GFN1-xTB (tight binding) run on Sn3Ge5 (I-42m, tetragonal) finished: highest zone-centre vibration of the computed cell = 222.1 cm⁻¹